Computed values

According to DFT-r2SCAN, a Ga atom (bonded to 4 O; to 5 O without the defect; 2.29 Å from the defect) at an O vacancy (charge 0; the missing O was bonded to 1 In and 3 Ga; nearest metals Ga at 1.6 Å, Ga at 1.7 Å, Ga at 2.3 Å, In at 2.7 Å and Ga at 3.2 Å) in amorphous In-Ga mixed oxide with a molar In-to-Ga ratio of 1:2 (remark: not checked against measurements; a learned potential made the glass; with the core hole its sign may differ) has an initial-state ΔBE(Ga 1s) vs. the Ga mean in the defect-free film of 0.37 eV and an initial-state Ga 1s core-level binding energy shift relative to the same atom in the defect-free structure of 0.26 eV. According to DFT-HSE06, hafnium-site niobium neighboring interstitial hydrogen in monoclinic hafnium oxide (space group P21/c) (lowest-energy structure taken separately for each charge) (remark: the supercell may bias an open shell's anisotropy; not checked against measurements) has a strain derivative of the defect formation energy, dE_f/dε, for biaxial tension in the (001) plane, q = -1, E_F at the VBM of -109 meV/% and a strain sensitivity of the charged-state formation energy at the VBM, q = -1, uniaxial tensile stress along [100], signed per unit tensile strain of -61 meV/%. According to DFT-HSE06, carbon-site boron neighboring silicon-site germanium in 4H-silicon carbide (space group P63mc) (4H polytype, charge 0, spin 1/2, on the hexagonal site of Si and the quasi-cubic site of C, about C1 symmetry, nucleus: Ge with 3 C at 1.94 to 1.99 Å and 1 B at 2.01 Å, part of the defect, 2.01 Å from the atom with the most spin) (remark: the isotropic part lacks core polarization) has a germanium-73 hyperfine tensor eigenvalue closest to zero of 4.97 MHz, a germanium-73 hyperfine tensor eigenvalue with the middle absolute value of 5.89 MHz and a principal component of A(⁷³Ge) with the largest absolute value of -16.9 MHz. At the DFT-r2SCAN level, a Zn atom (bonded to 5 O; to 4 O without the defect; 2.52 Å from the defect) at an O vacancy holding two H (charge +2; as one H on metal and a hydroxyl; the missing O was bonded to 3 In and 1 Ga; nearest metals Ga at 1.8 Å, In at 2.2 Å, In at 2.5 Å, In at 2.8 Å and In at 3.6 Å) in In-Ga-Zn oxide (amorphous, 10:1:1 metal atomic ratio) (remark: not checked against measurements; a learned potential made the glass; includes a lasting rearrangement of the glass; without the cell's charged background, about 0.2 eV higher per unit of positive charge; with the core hole its sign may differ) shows an initial-state ΔBE(Zn 1s) vs. the Zn mean in the defect-free film of -0.24 eV and an initial-state Zn 1s core-level binding energy shift relative to the same atom in the defect-free structure of -0.28 eV. According to rev-vdW-DF2, the band of the symmetric N-C stretch of CH3 bonded to N (2 modes per cell) at the reacting site after the step Si-H* + HfCp(NMe2)3 → Si-Hf(C5H5)(NMe2)2* + HNMe2 on dimerized Si(100) slab (2×1 reconstruction, one terminal H per dimer atom) (simulation cell of 1.2 nm²) (remark: the product may have lower forms) has a mean internuclear distance r of the bonds taking part in the stretch of 1.457 angstrom. At the rev-vdW-DF2 level, EtCpH* on Ir(100) (EtCpH: 1-ethylcyclopentadiene) shows a ΔE_ZPE upon adsorption of -0.01 eV, a net atoms-in-molecules (AIM) charge of the adsorbate of -0.17 e, a Δφ on adsorption at 1.19 nm² per adsorbate of -0.86 eV and a wavenumber of the stiffest harmonic adsorbate mode of 3012 cm-1. According to ωB97M-V/SMD//B3LYP-D4, the first intermediate of Si-N bond cleavage by OH⁻ in the silicon nitride cluster model Si(NH2)2(OH)-NHSiH3 in aqueous solution (6 further explicit waters, etchant at 1 mol/L, associative path; at this point: adduct) has a Wiberg bond index (WBI) for the Si-N bond to the departing group of 0.68, a partial charge on the central Si from IAO population analysis of 1.73 e and a leaving-nitrogen IAO charge of -1.16 e. According to TASK, an As dangling bond (backed by two Ga and one In) with O in place of the As near the interface of Al2O3 on In0.5Ga0.5As(110) (0.6 Å into the In0.5Ga0.5As from interface 1, its upper (110) face against Al2O3) (remark: one site in one model; shallow levels aren't counted) has a stable charge state q for E_F anywhere in the In0.5Ga0.5As band gap of 0.00 e. At the r2SCAN+rVV10 level, the reaction N-Zr(C5H5)(NMe2)2* + N2H4 → N-Zr(C5H5)(NMe2)(NHNH2)* + HNMe2 (co-reactant's ligand exchange; following N-H* + ZrCp(NMe2)3 → N-Zr(C5H5)(NMe2)2* + HNMe2; the grafted Zr is bonded to one NH of the surface) on β-Si3N4(0001) surface with 6.0 NH2/nm² and 6.0 NH/nm² (simulation cell of area 1.50 nm²) (remark: not checked against measurements) shows an adsorption energy prior to reaction (negative values indicate binding) of -0.54 eV, a ΔE_rxn (separated reactants → separated products) of 0.02 eV, a reaction energy at the best site found, after byproduct desorption and relative to the separated reactants of -0.50 eV, a reaction energy from isolated reactants to adsorbed products (before desorption) of -0.15 eV and a desorption energy of the gaseous byproduct of 0.17 eV. According to DFT-HSE06, boron-site beryllium neighboring boron-site magnesium in zinc-blende boron nitride (lowest-energy structure taken separately for each charge) (remark: not checked against measurements) has a formation energy relative to the unstrained crystal at -1.5% hydrostatic volume strain, defect charge 0 of 465 meV, a formation energy relative to the unstrained crystal at +1.5% hydrostatic volume strain, defect charge 0 of -459 meV, a strain-induced change in formation energy of the defect in charge state 0, most favourable orientation, (001) biaxial strain of -2% of 764 meV, a strain-induced change in formation energy of the defect in charge state 0, most favourable orientation, (001) biaxial strain of +2% of -1094 meV, a formation energy at -1% strain under [110] uniaxial stress relative to the unstrained crystal, charge state 0, energetically most favourable orientation of 161 meV and a formation energy at +1% strain under [110] uniaxial stress relative to the unstrained crystal, charge state 0, energetically most favourable orientation of -284 meV. According to DFT-HSE06, silicon-site phosphorus neighboring antisite silicon on the hafnium sublattice in hafnon (hafnium silicate) (lowest-energy structure taken separately for each charge) (remark: the supercell may bias an open shell's anisotropy; its two charges lie on unlike sites or axes; a charge isn't stable at this strain; not checked against measurements) has an ε(0/-1) − E_VBM at -2% biaxial (001) strain of 5.615 eV. According to detailed balance with unit sticking on r2SCAN+rVV10//rev-vdW-DF2, dmbd adsorbed on Al/Ru-terminated RuAl(110) (dmbd: 2,3-dimethylbutadiene) (remark: the same calculation in rev-vdW-DF2 missed its lab check on binding energies; the slab's lower magnetic state isn't used) has a log10 of the desorption rate constant in s⁻¹ at 200 °C of -7.2, a log10 of the desorption rate constant in s⁻¹ at 300 °C of -2.8 and a log10 of the desorption rate constant in s⁻¹ at 400 °C of 0.3.